compound, system, functional, remark, result
Cr3Si-type SnMo3, r2SCAN-optimized geometry, HSE06, -, "ρ₀ × λ, isotropic constant electron mean free path 9.93 ×10⁻¹⁶ Ω m²"
a-SiO2 on (010)-oriented β-Ga2O3, O atom (bonded to 2 Si at 1.60 Å with an angle of 128°; 6.1 Å into the amorphous SiO2 from the interface) in a stack, HSE06 ΔSCF, atoms' shifts narrowly missed their lab check; one small model of the interface; includes this model's interface dipole, O 1s BE shift vs. the mean BE inside β-Ga2O3 1.19 eV
the reaction CH3CNCH3* → CH3CNCH2* + H* on Al-terminated θ-CuAl2(001), -, r2SCAN+rVV10//rev-vdW-DF2, the same calculation in rev-vdW-DF2 missed its lab check, forward activation barrier from the adsorbed reactant 0.92 eV
reaction SiHBr2I(g) + e⁻ → SiHBrI(g) + Br⁻(g), -, B2GP-PLYP-D3(BJ)//ωB97X-D3(BJ), not checked against measurements, thermodynamic threshold energy at 0 K 0.53 eV